Calculated properties

## V6O (space group P-31m, No. 162), on the lattice of Ti6O
HSE06 results
remark: doubtful: this method may have relaxed the cell to another structure than the given one
average DOS within approximately ±0.2 eV of the Fermi level: 0.835 states/eV per atom

## Fe2Au6Cu (space group C2/m)
PBEsol results
average DOS within approximately ±0.2 eV of the Fermi level: 0.835 states/eV per atom
electron spin polarization in an energy window around E_F: -66.63 %
maximum site-projected spin moment: 3.063 μB

## La4NiPt3Sn2 (space group Cm, No. 8), -1% biaxial strain in the (010) plane
v2-sregTM results
average DOS within approximately ±0.2 eV of the Fermi level: 0.712 states/eV per atom

## Mo6SnSi (space group P4/mmm)
r²SCAN results
average DOS within approximately ±0.2 eV of the Fermi level: 0.759 states/eV per atom
shear modulus (VRH average): 66.73 GPa
isotropic Young's modulus in the Voigt–Reuss–Hill (VRH) scheme: 182.9 GPa
c11: 330.0 GPa
c12: 182.1 GPa
c13: 197.8 GPa